First-principles data

* bilayer of a-Al2O3 on top of a-InGa3Zn2O8, Ga atom (bonded to 5 O at 1.86 to 2.04 Å; 2.8 Å from the defect's centre; 1.0 Å into the amorphous InGa3Zn2O8 from the interface) at interstitial O (charge 0; 0.9 Å into the amorphous InGa3Zn2O8 from the interface) in a stack: HSE06 ΔSCF (remark: atoms' shifts narrowly missed their lab check; one small model of the interface) core-level Ga 2p binding-energy shift (relative to the same atom without the defect) 0.17 eV
* CuAu-I ordered InGaAs2 [P-4m2], C on As's site next to Sn on In's site, In and Ga in alternate (001) planes (the real alloy is mostly random), charge 0, atom: Ga with 1 C at 2.07 Å and 3 As at 2.53 to 2.55 Å, 2.1 Å from the defect: HSE06 ΔSCF on r2SCAN geometries (remark: such values missed their lab check, which had only other elements; one k-point can split like atoms by about 0.3 eV) core-level Ga 2p binding-energy shift (relative to the perfect crystal) -0.05 eV
* SiO2 on polar-face GaN, Ga atom (bonded to 4 N at 1.89 to 1.92 Å; 1.9 Å from the defect's centre; 1.5 Å into the GaN from the interface at the N face (000-1) of GaN) at an N dangling bond (backed by three Ga) (charge 0; spin moment 1 μB; 1.1 Å into the GaN from the interface at the N face (000-1) of GaN) in a stack: HSE06 ΔSCF (remark: atoms' shifts narrowly missed their lab check; one small model of the interface; the mean of any spin-split line) core-level Ga 2p binding-energy shift (relative to the same atom without the defect) -0.03 eV
* amorphous Ga-Zn-O with Ga:Zn = 1:2, Ga atom (neighbours O at 1.80, 1.87, 1.89 and 1.89 Å; nearest metal Zn at 2.96 Å; 3.85 Å from the defect) at interstitial H (charge +1; as a hydroxyl; nearest metals Zn at 2.4 Å, Zn at 2.5 Å, Ga at 2.6 Å, Zn at 2.7 Å and Ga at 3.4 Å): r2SCAN ΔSCF (remark: not checked against measurements; a learned potential made the glass; includes a lasting rearrangement of the glass; without the cell's charged background, about 0.2 eV higher per unit of positive charge) core-level Ga 2p binding-energy shift (relative to its element's mean in the defect-free film) -0.03 eV
* amorphous In-Ga-Zn-O (In:Ga:Zn = 1:3:2), Ga atom (neighbours O at 1.82, 1.84 and 1.86 Å; H at 1.60 Å; nearest metal Zn at 2.99 Å; 1.6 Å from the defect) at an O vacancy with one H 2.2 Å away (charge -1; as H on metal; the missing O was bonded to 3 Ga; the metals nearest to the vacant site are Ga at 1.6 Å, Ga at 1.6 Å, Ga at 2.5 Å, Ga at 3.2 Å and Ga at 3.3 Å): r2SCAN ΔSCF (remark: not checked against measurements; a learned potential made the glass; metals trap two of the electrons, and in HSE06 such forms are almost never as stable as charge +1; without the cell's charged background, about 0.2 eV higher per unit of positive charge) core-level Ga 2p binding-energy shift (relative to its element's mean in the defect-free film) -0.30 eV
* amorphous Ga-Zn-O with Ga:Zn = 1:1, Ga atom (with a share of the trapped electrons; neighbours O at 1.82, 1.90 and 2.00 Å; nearest metal Zn at 2.39 Å; 1.39 Å from the defect) at an O vacancy (charge 0; the missing O was bonded to 2 Ga and 1 Zn; nearest metals Ga at 1.4 Å, Zn at 1.8 Å, Ga at 2.0 Å, Zn at 3.1 Å and Zn at 3.2 Å): r2SCAN ΔSCF (remark: not checked against measurements; a learned potential made the glass) core-level Ga 2p binding-energy shift (relative to its element's mean in the defect-free film) -0.70 eV
* β-Ga2O3 [C2/m], N_{O}–S_{O}, charge +1, on the O site with 3 Ga at 1.84 to 1.94 Å, atom: Ga with 5 O at 1.88 to 2.19 Å and 1 S at 2.31 Å, 2.3 Å from the defect: PBEsol ΔSCF on r2SCAN geometries (remark: such values missed their lab check, which had only other elements) core-level Ga 2p binding-energy shift (relative to the same site in the perfect crystal) 0.52 eV, core-level Ga 2p binding-energy shift (relative to the mean over Ga's sites in the perfect crystal) 0.45 eV
* amorphous In-Ga oxide (In:Ga = 1:5), Ga atom (with a share of the trapped electrons; neighbours O at 1.84, 1.86 and 1.87 Å; nearest metal In at 2.58 Å; 1.82 Å from the defect) at an O vacancy holding one H (charge -1; as H on metal; the missing O was bonded to 1 In and 2 Ga; nearest metals Ga at 1.8 Å, In at 2.1 Å, Ga at 2.1 Å, Ga at 3.4 Å and Ga at 3.6 Å): HSE06 ΔSCF on r2SCAN geometries (remark: not checked against measurements; a learned potential made the glass; metals trap two of the electrons, and in HSE06 such forms are almost never as stable as charge +1; without the cell's charged background, about 0.2 eV higher per unit of positive charge) core-level Ga 2p binding-energy shift (relative to its element's mean in the defect-free film) -1.27 eV
* 4H-SiC, B_{C}–Ga_{Si}, 4H polytype, charge 0, on the C site with 4 Si at 1.89 Å and the Si site with 4 C at 1.89 to 1.90 Å, atom: Ga with 3 C at 1.96 Å and 1 B at 2.30 Å, part of the defect: r2SCAN ΔSCF (remark: such values missed their lab check, which had only other elements) core-level Ga 2p binding-energy shift (relative to Ga on Si's site at charge -1) 1.04 eV, initial-state part of the Ga 2p shift (relative to Ga on Si's site at charge -1) 1.28 eV, final-state (screening) part of the Ga 2p shift (relative to Ga on Si's site at charge -1) -0.24 eV
* α-quartz SiO2, Ga_{Si}–K_{i}, charge 0, atom: Ga with 4 O at 1.77 to 1.85 Å, part of the defect: HSE06 ΔSCF on r2SCAN geometries (remark: such values missed their lab check, which had only other elements) core-level Ga 2p binding-energy shift (relative to Ga on Si's site at charge -1) 1.26 eV
* amorphous In-Ga-Zn-O (In:Ga:Zn = 3:1:1), metal with a share of the trapped electrons at interstitial H (charge -1; with two electrons trapped on metals): HSE06 ΔSCF on r2SCAN geometries (remark: not checked against measurements; a learned potential made the glass; without the cell's charged background, about 0.2 eV higher per unit of positive charge; most sites may ionize in a larger cell; most sites include a lasting rearrangement of the glass; most sites are probably less stable than at charge +1) core-level Ga 2p binding-energy shift (relative to its element's mean in the defect-free film, mean over 9 sites where that is Ga) -0.68 eV, core-level Ga 2p binding-energy shift (relative to its element's mean in the defect-free film, lowest of 9 sites where that is Ga) -0.98 eV, core-level Ga 2p binding-energy shift (relative to its element's mean in the defect-free film, highest of 9 sites where that is Ga) -0.22 eV
* amorphous In-Ga-O with In:Ga = 1:2, Ga atom (neighbours O at 1.80, 1.81, 1.83 and 1.93 Å; nearest metal Ga at 2.82 Å; 2.68 Å from the defect) at an O vacancy (charge +2; the missing O was bonded to 2 Ga; nearest metals Ga at 1.9 Å, Ga at 2.7 Å, Ga at 2.8 Å, In at 2.8 Å and Ga at 3.1 Å): HSE06 ΔSCF on r2SCAN geometries (remark: not checked against measurements; a learned potential made the glass; without the cell's charged background, about 0.2 eV higher per unit of positive charge) core-level Ga 2p binding-energy shift (relative to its element's mean in the defect-free film) 0.04 eV
* HfO2/GaN(0001) interface, Ga atom (bonded to 3 N at 1.99 to 2.00 Å; 0.0 Å from the defect's centre; 0.7 Å into the GaN from the interface at the Ga face (0001) of GaN) at a Ga dangling bond (backed by three N) (charge 0; spin moment 1 μB; 0.7 Å into the GaN from the interface at the Ga face (0001) of GaN) in a stack: HSE06 ΔSCF (remark: atoms' shifts narrowly missed their lab check; one small model of the interface; the mean of any spin-split line) core-level Ga 2p binding-energy shift (relative to the same atom without the defect) 0.01 eV
* commensurately strained Al0.25Ga0.75N on (0001) GaN, Ga atom (bonded to 3 N at 1.86 to 1.87 Å; 2.4 Å from the defect's centre; 4.3 Å into the GaN from the interface at the N face (000-1) of GaN) at an N vacancy (charge +3; 3.6 Å into the GaN from the interface at the N face (000-1) of GaN) in a stack: HSE06 ΔSCF (remark: atoms' shifts narrowly missed their lab check; one small model of the interface; the alloy is an ordered stand-in) core-level Ga 2p binding-energy shift (relative to the same atom without the defect) 1.96 eV
* wurtzite AlN, Ga_{Al}–Si_{Al}, charge -1, atom: Ga with 4 N at 2.08 to 2.62 Å, part of the defect: r2SCAN ΔSCF (remark: such values missed their lab check, which had only other elements) core-level Ga 2p binding-energy shift (relative to Ga on Al's site at charge 0) -1.48 eV, initial-state part of the Ga 2p shift (relative to Ga on Al's site at charge 0) -1.13 eV, final-state (screening) part of the Ga 2p shift (relative to Ga on Al's site at charge 0) -0.35 eV
* amorphous In-Ga-Zn-O (In:Ga:Zn = 2:1:1), Ga atom (with a share of the trapped electrons; neighbours O at 1.99, 2.05, 2.06 and 2.18 Å; nearest metal Ga at 2.64 Å; 1.58 Å from the defect) at an O vacancy with one H 2.1 Å away (charge -1; as H on metal; the missing O was bonded to 2 Ga and 1 Zn; the metals nearest to the vacant site are Ga at 1.6 Å, Zn at 1.9 Å, Ga at 1.9 Å, Ga at 2.7 Å and Zn at 3.4 Å): HSE06 ΔSCF on r2SCAN geometries (remark: not checked against measurements; a learned potential made the glass; it may ionize in a larger cell; metals trap two of the electrons, and in HSE06 such forms are almost never as stable as charge +1; without the cell's charged background, about 0.2 eV higher per unit of positive charge) core-level Ga 2p binding-energy shift (relative to its element's mean in the defect-free film) -0.27 eV